[LC-ωPBE-D3(BJ)/SMD//B3LYP-D4] aq. ClO⁻ oxidation of Si(GeH₃)(OH)₂-GeH₃ (Si-Ge bond, cluster model for SiGe), explicit solvation by 3 extra waters, 1 molar etchant, oxidation in more than one elementary step (remark: this method missed its lab check): free energy of the pre-reaction complex with respect to the isolated reactants at 25 °C = 17.9 kJ mol⁻¹, ΔG of the adduct intermediate with respect to the separate reactants at 25 °C = 39.1 kJ mol⁻¹, Gibbs energy of the second transition state relative to the separated reactants (Ge-O forms, Si-Ge breaks and O-Cl breaks, 25 °C) = 59.4 kJ/mol, G_rel of the product complex (25 °C, reference: infinitely separated reactants) = -429.1 kJ mol⁻¹
[ωB97M-V/SMD//B3LYP-D4] Ge–H bond cleavage in the germanium cluster model Ge(GeH₃)₃-H by OH⁻ in aqueous solution, with 3 extra water molecules treated explicitly, 1 mol L⁻¹ etchant, direct pathway involving no adduct (remark: this method missed its lab check): free energy of the pre-reaction complex with respect to the isolated reactants at 25 °C = 28.9 kJ mol⁻¹, intermediate free energy referenced to the free reactants (bond broken, entering group bonded to the centre, 25 °C) = 118.2 kJ mol⁻¹, relative Gibbs energy of TS2 (hydrogen transfer, 25 °C, separated reactants as zero) = 126.5 kJ mol⁻¹, G_rel of the product complex (25 °C, reference: infinitely separated reactants) = 22.3 kJ mol⁻¹
[PBE0-D3(BJ)/SMD//B3LYP-D4] hydrolytic cleavage of the germanium–silicon bond of the SiGe model compound GeH(SiH₃)(OH)-SiH₃ by H2O in an aqueous medium, 3 additional explicit water molecules, pure water, direct pathway without an adduct (remark: this method missed its lab check): free energy of the pre-reaction complex with respect to the isolated reactants at 25 °C = 8.6 kJ mol⁻¹, free-energy barrier from the separated reactants for Ge–O bond formation and Ge–Si bond cleavage with hydrogen transfer at 25 °C = 160.8 kJ mol⁻¹, G_rel of the product complex (25 °C, reference: infinitely separated reactants) = 9.4 kJ mol⁻¹
[r2SCAN-D4/SMD//B3LYP-D4] aqueous cleavage of the Sn-O bond of Sn(OH)3-OGa(OH)2(H2O) (a cluster model of an oxide of In, Ga, Zn or Sn, such as IGZO or ITO) by H3PO4, 3 extra explicit H2O, [etchant] = 1 M, incoming ligand coordinates to the metal first (remark: this method missed its lab check; includes the metal's uptake of water; the metal may hold too few waters; forms with a further bridge, which can be much lower, were left out): free energy of the pre-reaction complex with respect to the isolated reactants at 25 °C = -50.0 kJ mol⁻¹, ΔG‡(TS1) vs. separated reactants (Sn–O formation, 25 °C) = -47.0 kJ mol⁻¹, ΔG for forming the first intermediate, with the bond unbroken and a new non-water ligand on the metal, from the separate reactants at 25 °C = -70.4 kJ mol⁻¹, free energy of the second transition state (2 hydrogen transfers) with respect to the isolated reactants at 25 °C = -73.3 kJ mol⁻¹, Gibbs free energy change at 25 °C from the separated reactants to the second intermediate, with the bond intact and a new non-water ligand on the metal center = -106.9 kJ mol⁻¹, G(TS3, Sn-O forming) − G(separated reactants) at 25 °C = -80.7 kJ mol⁻¹
[r2SCAN-D4/SMD//B3LYP-D4] Si-O bond breaking by HF₂⁻(aq) in SiO₂ modeled as a SiF₃-OSi(OH)₃ cluster, 3 added explicit waters, c(etchant) = 1 mol/L, along the associative path (remark: this method missed its lab check): free energy of the pre-reaction complex with respect to the isolated reactants at 25 °C = -7.2 kJ mol⁻¹, Gibbs free energy of the first transition state (Si-F bond formation and H transfer) relative to the separated reactants at 25 °C = 0.3 kJ mol⁻¹, G_rel of the 1st intermediate (adduct, T = 25 °C, referenced to separated reactants) = -41.5 kJ mol⁻¹, G_rel of the second TS (H transfer and Si–F bond formation, 25 °C, zero at the isolated reactants) = -13.3 kJ mol⁻¹, G_rel of intermediate 2 (adduct, 25 °C, reference: reactants at infinite separation) = -37.1 kJ mol⁻¹, Gibbs energy ΔG at 25 °C of the third intermediate (an adduct) referenced to infinitely separated reactants = -51.3 kJ mol⁻¹
[ωB97M-V/C-PCM//B3LYP-D4] wet-etch step in which aqueous HF cleaves the Ge-H bond of SiGe (modeled as the cluster Ge(SiH₃)F₂-H), 3 added explicit waters, c(etchant) = 1 mol/L, along the associative path (remark: this method missed its lab check): free energy of the pre-reaction complex with respect to the isolated reactants at 25 °C = 16.4 kJ mol⁻¹, Gibbs free energy of the first transition state (Ge-F bond formation and H transfer) relative to the separated reactants at 25 °C = 24.7 kJ mol⁻¹, ΔG of the adduct intermediate with respect to the separate reactants at 25 °C = 27.1 kJ mol⁻¹, ΔG‡ of TS2 (Ge–H scission with H transfer, 25 °C) measured from the separated reactants = 119.8 kJ mol⁻¹, G_rel of the product complex (25 °C, reference: infinitely separated reactants) = -10.3 kJ mol⁻¹
[ωB97M-V/C-PCM//B3LYP-D4] reaction of H₂O₂ with Si(OH)₂F–OSiH₃ (model compound for SiO₂) in water that cleaves the Si–O linkage but not the reagent's O–O bond, 3 added explicit waters, c(etchant) = 1 mol/L, along the associative path (remark: this method missed its lab check): free energy of the pre-reaction complex with respect to the isolated reactants at 25 °C = 17.4 kJ mol⁻¹, G_rel of the 1st intermediate (adduct, T = 25 °C, referenced to separated reactants) = 63.0 kJ mol⁻¹, relative Gibbs energy of TS2 (hydrogen transfer, 25 °C, separated reactants as zero) = 80.2 kJ mol⁻¹, G_rel of intermediate 2 (adduct, 25 °C, reference: reactants at infinite separation) = 72.8 kJ mol⁻¹, Gibbs free energy change from the isolated reactants to transition state 3 (silicon–oxygen bond scission) at 25 °C = 73.4 kJ mol⁻¹, G_rel of the product complex (25 °C, reference: infinitely separated reactants) = 48.5 kJ mol⁻¹
[ωB97M-V/C-PCM//B3LYP-D4] aqueous Si–N cleavage in a silicon nitride cluster model (ring Si(NH₂)₂NH(SiH₂NH)₂, site Si(NH₂)₂-NH, etchant H₃PO₄), 3 added explicit waters, c(etchant) = 1 mol/L, along the associative path (remark: this method missed its lab check): free energy of the pre-reaction complex with respect to the isolated reactants at 25 °C = -1.0 kJ mol⁻¹, ΔG‡(TS1) vs. separated reactants (Si–O formation, 25 °C) = 12.4 kJ mol⁻¹, G_rel of the 1st intermediate (adduct, T = 25 °C, referenced to separated reactants) = -11.4 kJ mol⁻¹, G_rel of intermediate 2 (adduct, 25 °C, reference: reactants at infinite separation) = -32.1 kJ mol⁻¹, Gibbs free energy change from the isolated reactants to transition state 3 (silicon–nitrogen bond scission) at 25 °C = -19.8 kJ mol⁻¹, G_rel of the product complex (25 °C, reference: infinitely separated reactants) = -72.3 kJ mol⁻¹
[ωB97M-V/SMD//B3LYP-D4] the aqueous cleavage of the Ge-O bond of Ge(OGeH3)(OH)2-OGeH3 (a cluster model of GeO2) by F⁻, 3 further explicit waters, etchant at 1 mol/L, associative path (remark: this method missed its lab check): free energy of the pre-reaction complex with respect to the isolated reactants at 25 °C = 20.8 kJ mol⁻¹, ΔG‡(TS1) vs. separated reactants (Ge–F formation, 25 °C) = 27.4 kJ mol⁻¹, ΔG of the adduct intermediate with respect to the separate reactants at 25 °C = 14.1 kJ mol⁻¹, relative Gibbs energy of TS2 at 25 °C (Ge-O cleavage and 2 H transfers, separated reactants set to zero) = 71.3 kJ mol⁻¹, G_rel of the product complex (25 °C, reference: infinitely separated reactants) = 19.9 kJ mol⁻¹
[ωB97M-V/SMD//B3LYP-D4] Ge–Si bond-breaking reaction of the SiGe model cluster GeH₂(SiH₃)-SiH₃ with HF and AcOH in water, 3 extra explicit H2O, [preassociated etchant] = 1 M, direct route, no adduct (remark: this method missed its lab check): free energy of the pre-reaction complex with respect to the isolated reactants at 25 °C = 26.5 kJ mol⁻¹, Gibbs energy of activation Δ‡G with respect to the separate reactants (Ge-F forms as Ge-Si breaks, transfer of 4 H, T = 25 °C) = 167.1 kJ mol⁻¹, G_rel of the product complex (25 °C, reference: infinitely separated reactants) = 12.0 kJ mol⁻¹
[DLPNO-CCSD(T)/CBS//B3LYP-D4 plus ωB97M-V/SMD solvation] the aqueous cleavage of the Si-Si bond of SiH(OSiH3)(SiH3)-SiH3 (a cluster model of silicon's native oxide) by water, 3 further explicit waters, in pure water, associative path (remark: this method missed its lab check): free energy of the pre-reaction complex with respect to the isolated reactants at 25 °C = 26.5 kJ mol⁻¹, ΔG‡(TS1) vs. separated reactants (Si–O formation, 25 °C) = 96.8 kJ mol⁻¹, G_rel of the 1st intermediate (adduct, T = 25 °C, referenced to separated reactants) = 92.4 kJ mol⁻¹, G_rel of intermediate 2 (adduct, 25 °C, reference: reactants at infinite separation) = 108.8 kJ mol⁻¹, Gibbs energy of the third transition state relative to the separated reactants (Si-Si breaks and 2 H transfers, 25 °C) = 122.4 kJ/mol, G_rel of the product complex (25 °C, reference: infinitely separated reactants) = -72.8 kJ mol⁻¹
[ωB97M-V/SMD//B3LYP-D4] Ti(OH)₃-NH₂ + HF/H₃O⁺ reaction (aq, Ti–N cleavage, cluster model of oxidized Ti nitride surface), route starting with metal binding of the new group, in 1 M pre-associated etchant with 3 extra explicit solvent waters (remark: this method missed its lab check; includes the metal's uptake of water; the metal may hold too few waters): free energy of the pre-reaction complex with respect to the isolated reactants at 25 °C = -60.6 kJ mol⁻¹, ΔG‡(TS1) relative to separated reactants (Ti–F formation + 2 H transfers, 25 °C) = -39.6 kJ mol⁻¹, ΔG(INT) relative to isolated reactants (bond unbroken, new metal-bound group other than H₂O, T = 25 °C) = -98.0 kJ mol⁻¹, free energy of the second transition state (Ti–N bond breaking and hydrogen transfer) with respect to the isolated reactants at 25 °C = -54.8 kJ mol⁻¹, G_rel of the product complex (25 °C, reference: infinitely separated reactants) = -87.5 kJ mol⁻¹
[r2SCAN-D4/SMD//B3LYP-D4] aqueous cleavage of the Si-H bond of Si-H at a corner of a ten-atom cage cut from silicon and capped with H, as on a (111) face (a cluster model of silicon) by F⁻, 3 added explicit waters, c(etchant) = 1 mol/L, along the associative path (remark: this method missed its lab check): free energy of the pre-reaction complex with respect to the isolated reactants at 25 °C = 31.0 kJ mol⁻¹, ΔG‡(TS1) vs. separated reactants (Si–F formation, 25 °C) = 57.7 kJ mol⁻¹, G_rel of the 1st intermediate (adduct, T = 25 °C, referenced to separated reactants) = 52.8 kJ mol⁻¹, G_rel(TS2) at 25 °C (Si–H bond rupture, isolated reactants = 0) = 127.1 kJ mol⁻¹, ΔG of the second intermediate vs. separated reactants (bond broken, new group bound to the center, 25 °C) = 130.1 kJ mol⁻¹, ΔG(TS3, 2 H transfers) vs. separated reactants at 25 °C = 126.8 kJ mol⁻¹
[LC-ωPBE-D3(BJ)/SMD//B3LYP-D4] aqueous-phase scission of the germanium–oxygen bond in Ge(OH)₃-OGe(OH)₃ (a molecular model for GeO₂) by the F⁻ ion, 3 added explicit waters, c(etchant) = 1 mol/L, along the associative path (remark: this method missed its lab check): free energy of the pre-reaction complex with respect to the isolated reactants at 25 °C = 5.8 kJ mol⁻¹, ΔG‡(TS1) vs. separated reactants (Ge–F formation, 25 °C) = 24.4 kJ mol⁻¹, ΔG of the adduct intermediate with respect to the separate reactants at 25 °C = 0.1 kJ mol⁻¹, G_rel(TS2) at 25 °C (Ge–O bond rupture, isolated reactants = 0) = 62.1 kJ mol⁻¹, G_rel of the product complex (25 °C, reference: infinitely separated reactants) = 8.9 kJ mol⁻¹
[LC-ωPBE-D3(BJ)/SMD//B3LYP-D4] the aqueous oxidation of the Si-Si bond of Si(OH)F2-SiH3 (a cluster model of silicon) by peracetic acid, 3 further explicit waters, etchant at 1 mol/L, multistep oxidation (remark: this method missed its lab check): free energy of the pre-reaction complex with respect to the isolated reactants at 25 °C = 18.7 kJ mol⁻¹, Gibbs free energy of the first transition state (Si-O bond formation and H transfer) relative to the separated reactants at 25 °C = 48.5 kJ mol⁻¹, ΔG of the adduct intermediate with respect to the separate reactants at 25 °C = 43.8 kJ mol⁻¹, free energy of the second transition state (formation of the Si-O bond with cleavage of the Si-Si and O-O bonds) with respect to the isolated reactants at 25 °C = 72.6 kJ mol⁻¹, G_rel of the product complex (25 °C, reference: infinitely separated reactants) = -519.6 kJ mol⁻¹
[ωB97M-V/C-PCM//B3LYP-D4] Al-O bond scission by aqueous H₂PO₄⁻ in Al(OH)₂(H₂O)-OSi(OH)₃ (a model cluster for Al silicate), 3 extra explicit H2O, [etchant] = 1 M, incoming ligand coordinates to the metal first (remark: this method missed its lab check; includes the metal's uptake of water; the metal may hold too few waters; forms with a further bridge, which can be much lower, were left out): free energy of the pre-reaction complex with respect to the isolated reactants at 25 °C = -34.1 kJ mol⁻¹, Gibbs free energy of the first transition state (Al-O bond formation and H transfer) relative to the separated reactants at 25 °C = -17.0 kJ mol⁻¹, ΔG for forming the first intermediate, with the bond unbroken and a new non-water ligand on the metal, from the separate reactants at 25 °C = -79.1 kJ mol⁻¹, Gibbs free energy change at 25 °C from the separated reactants to the second intermediate, with the bond intact and a new non-water ligand on the metal center = -28.7 kJ mol⁻¹, Gibbs free energy change from the isolated reactants to transition state 3 (aluminum–oxygen bond scission) at 25 °C = -23.2 kJ mol⁻¹, G_rel of the product complex (25 °C, reference: infinitely separated reactants) = -59.1 kJ mol⁻¹
[r2SCAN-D4/SMD//B3LYP-D4] rupture of the Si–N linkage of Si(OH)₃–NH₂ (a molecular model of silicon nitride) on reaction with the F⁻ ion in water, 3 added explicit waters, c(etchant) = 1 mol/L, along the associative path (remark: this method missed its lab check): free energy of the pre-reaction complex with respect to the isolated reactants at 25 °C = 5.9 kJ mol⁻¹, ΔG‡(TS1) vs. separated reactants (Si–F formation, 25 °C) = 33.5 kJ mol⁻¹, G_rel of the 1st intermediate (adduct, T = 25 °C, referenced to separated reactants) = 25.1 kJ mol⁻¹, relative Gibbs energy of TS2 (hydrogen transfer, 25 °C, separated reactants as zero) = 30.7 kJ mol⁻¹, G_rel of intermediate 2 (adduct, 25 °C, reference: reactants at infinite separation) = 14.6 kJ mol⁻¹, free energy of the third activated complex (H transfer) relative to the sum of the individual reactant free energies at 25 °C = 14.3 kJ mol⁻¹
[PBE0-D3(BJ)/SMD//B3LYP-D4] the aqueous cleavage of the Si-Si bond of SiF-Si across the dimer of a nine-atom cage cut from Si(100) and capped with H (a cluster model of silicon) by OH⁻, 3 further explicit waters, etchant at 1 mol/L, associative path (remark: this method missed its lab check): free energy of the pre-reaction complex with respect to the isolated reactants at 25 °C = 33.5 kJ mol⁻¹, Gibbs free energy of the first transition state (Si-O bond formation and H transfer) relative to the separated reactants at 25 °C = 42.4 kJ mol⁻¹, G_rel of the 1st intermediate (adduct, T = 25 °C, referenced to separated reactants) = -22.5 kJ mol⁻¹, ΔG(TS2, Si–Si cleavage) vs. separated reactants at 25 °C = -10.6 kJ mol⁻¹, ΔG of the second intermediate vs. separated reactants (bond broken, new group bound to the center, 25 °C) = -22.2 kJ mol⁻¹, free energy of the third activated complex (H transfer) relative to the sum of the individual reactant free energies at 25 °C = -16.4 kJ mol⁻¹
[ωB97M-V/C-PCM//B3LYP-D4] the aqueous cleavage of the Si-O bond of SiF3-OSO2OH (a cluster model of SiO2 in sulfuric acid) by water (helped by H3PO4), 3 further explicit waters, etchant at 1 mol/L, associative path (remark: this method missed its lab check): free energy of the pre-reaction complex with respect to the isolated reactants at 25 °C = -32.6 kJ mol⁻¹, ΔG‡(TS1) vs. separated reactants (Si–O formation, 25 °C) = -14.5 kJ mol⁻¹, G_rel of the 1st intermediate (adduct, T = 25 °C, referenced to separated reactants) = -36.9 kJ mol⁻¹, Gibbs free energy of TS2 (Si–O bond formation) relative to the separated reactants at 25 °C = -12.3 kJ mol⁻¹, G_rel of intermediate 2 (adduct, 25 °C, reference: reactants at infinite separation) = -50.5 kJ mol⁻¹, Gibbs energy ΔG at 25 °C of the third intermediate (an adduct) referenced to infinitely separated reactants = -34.3 kJ mol⁻¹
[PBE0-D3(BJ)/SMD//B3LYP-D4] aqueous oxidation of the Si-Si bond of Si(OH)-Si across the dimer of a nine-atom cage cut from Si(100) and capped with H (a cluster model of silicon) by peracetic acid, explicit solvation by 3 extra waters, 1 molar etchant, oxidation in more than one elementary step (remark: this method missed its lab check): free energy of the pre-reaction complex with respect to the isolated reactants at 25 °C = 8.1 kJ mol⁻¹, ΔG of the adduct intermediate with respect to the separate reactants at 25 °C = 69.2 kJ mol⁻¹, free energy of the second transition state (formation of the Si-O bond with cleavage of the Si-Si and O-O bonds) with respect to the isolated reactants at 25 °C = 70.5 kJ mol⁻¹, G_rel of the product complex (25 °C, reference: infinitely separated reactants) = -474.5 kJ mol⁻¹
[PBE0-D3(BJ)/SMD//B3LYP-D4] reaction Si(OH)₃-OSi(OH)₃ + HF + HCl (aq, Si-O cleavage, SiO₂ cluster model), 3 extra explicit H2O, [preassociated etchant] = 1 M, associative mechanism (remark: this method missed its lab check): free energy of the pre-reaction complex with respect to the isolated reactants at 25 °C = 3.6 kJ mol⁻¹, Gibbs free energy of the first transition state (Si-F bond formation and H transfer) relative to the separated reactants at 25 °C = 49.5 kJ mol⁻¹, G_rel of the 1st intermediate (adduct, T = 25 °C, referenced to separated reactants) = 26.6 kJ mol⁻¹, G_rel of intermediate 2 (adduct, 25 °C, reference: reactants at infinite separation) = 21.8 kJ mol⁻¹, Gibbs free energy change from the isolated reactants to transition state 3 (silicon–oxygen bond scission) at 25 °C = 27.7 kJ mol⁻¹, G_rel of the product complex (25 °C, reference: infinitely separated reactants) = -3.5 kJ mol⁻¹
[ωB97M-V/SMD//B3LYP-D4] hydrolytic Si–N scission by liquid H2O in a Si(NHSiH₃)(NH₂)₂-NHSiH₃ cluster representing silicon nitride, model with 3 extra explicit waters, reacting associatively in pure water (remark: this method missed its lab check): free energy of the pre-reaction complex with respect to the isolated reactants at 25 °C = 15.1 kJ mol⁻¹, ΔG‡(TS1) vs. separated reactants (Si–O formation, 25 °C) = 81.6 kJ mol⁻¹, G_rel of the 1st intermediate (adduct, T = 25 °C, referenced to separated reactants) = -4.0 kJ mol⁻¹, relative Gibbs energy of TS2 (hydrogen transfer, 25 °C, separated reactants as zero) = 42.5 kJ mol⁻¹, G_rel of intermediate 2 (adduct, 25 °C, reference: reactants at infinite separation) = 36.1 kJ mol⁻¹, Gibbs energy ΔG at 25 °C of the third intermediate (an adduct) referenced to infinitely separated reactants = 18.1 kJ mol⁻¹
[DLPNO-CCSD(T)/CBS//B3LYP-D4 plus ωB97M-V/SMD solvation] Si-Si bond oxidation by H₂O₂ in water (silicon cluster model SiH(SiH₃)₂-SiH₃), explicit solvation by 3 extra waters, 1 molar etchant, oxidation in more than one elementary step (remark: this method missed its lab check): free energy of the pre-reaction complex with respect to the isolated reactants at 25 °C = 31.7 kJ mol⁻¹, ΔG of the pre-cleavage intermediate measured from the separated reactants at 25 °C = 119.2 kJ mol⁻¹, Gibbs free energy of TS2 (Si–O formation, Si–Si and O–O cleavage, H transfer) relative to the separated reactants at 25 °C = 137.5 kJ mol⁻¹, G_rel of the product complex (25 °C, reference: infinitely separated reactants) = -453.4 kJ mol⁻¹
[ωB97M-V/SMD//B3LYP-D4] Mo-O bond breaking by OH⁻(aq) in MoO₃ modeled as a MoO₂(OH)-OMoO₂OH cluster, hydrolytic pathway, 1 M etchant, 3 added explicit waters (remark: this method missed its lab check; includes the metal's uptake of water; the metal may hold too few waters; forms with a further bridge, which can be much lower, were left out): free energy of the pre-reaction complex with respect to the isolated reactants at 25 °C = -87.9 kJ mol⁻¹, ΔG(separated reactants → TS) at 25 °C for Mo–O rupture = -63.3 kJ mol⁻¹, G_rel of the product complex (25 °C, reference: infinitely separated reactants) = -69.2 kJ mol⁻¹